YAlCl6 (P312) was studied in r2SCAN+rVV10, where its density equals 2.60 g/cm³ and its cohesive energy equals 4.24 eV/atom.
K$_{12}$Fe$_{24}$O$_{41}$ (P2/m) was studied in r2SCAN+U, where its density equals 4.22 g/cm³ and its energy above competing phases equals 44 meV/atom.
CsNiF$_{4}$ (I4$_{1}$/a) was studied in r2SCAN+U, where its density equals 3.62 g/cm³ and its energy above competing phases equals 152 meV/atom.
AsTeI (C2/m) was studied in r2SCAN+rVV10, where its density equals 5.71 g/cm³, its energy above competing phases equals -32 meV/atom and its cohesive energy equals 2.46 eV/atom.
Within r2SCAN, Cs2Cd3Pb (Pmma) is found to have a density of 5.93 g/cm³, an energy above competing phases of 72 meV/atom, a cohesive energy of 1.38 eV/atom and a states at Fermi level of 0.38 per eV per atom.
PtPoO$_{4}$ (P2$_{1}$2$_{1}$2) was studied in r2SCAN+rVV10, where its density equals 10.08 g/cm³, its energy above competing phases equals 121 meV/atom and its cohesive energy equals 4.12 eV/atom.
Rh$_{3}$Zn$_{5}$ (Im$\bar{3}$m) was studied in r2SCAN+rVV10, where its density equals 10.01 g/cm³, its energy above competing phases equals 8 meV/atom, its cohesive energy equals 3.66 eV/atom and its states at Fermi level equals 0.31 per eV per atom.
Li7N2Cl (C2/c) was studied in r2SCAN, where its density equals 1.60 g/cm³, its energy above competing phases equals 68 meV/atom and its cohesive energy equals 2.91 eV/atom.
Within r2SCAN, Pt$_{8}$B (Fm$\bar{3}$m) is found to have a density of 19.80 g/cm³, a cohesive energy of 5.78 eV/atom and a states at Fermi level of 1.07 per eV per atom.
CrAt$_{3}$ (P6$_{3}$/mcm) was studied in r2SCAN+rVV10, where its density equals 7.45 g/cm³ and its energy above competing phases equals 30 meV/atom.
Experiment gives BiF3 (phase not stated) a density of 8.3 g/cm³ and a cohesive energy of 3.47 eV per atom (heats of formation). Within r2SCAN, BiF3 (P-3m1) is found to have a density of 6.69 g/cm³ and a cohesive energy of 3.78 eV/atom.
Within r2SCAN+U, Ac$_{2}$NiMnO$_{6}$ (I4/m) is found to have a density of 9.07 g/cm³.
Within r2SCAN, BaCu$_{2}$S$_{2}$ (P$\bar{3}$m1) is found to have a density of 5.44 g/cm³ and a cohesive energy of 4.18 eV/atom.
Within r2SCAN+rVV10, Ba2Mn2Bi2O (P63/mmc) is found to have a density of 6.85 g/cm³, an energy above competing phases of -38 meV/atom and a cohesive energy of 4.03 eV/atom.
In experiments on CuInSe2 (I-42d), the density is 5.75 g/cm³ and the cohesive energy is 3.239 eV per atom (heat of atomization). CuInSe$_{2}$ (P3m1) was studied in r2SCAN, where its density equals 6.26 g/cm³, its energy above competing phases equals 110 meV/atom and its cohesive energy equals 3.29 eV/atom.
Within r2SCAN+rVV10, Cs$_{4}$FeTe$_{2}$I$_{2}$ (Immm) is found to have a density of 4.48 g/cm³, an energy above competing phases of 46 meV/atom and a cohesive energy of 3.02 eV/atom.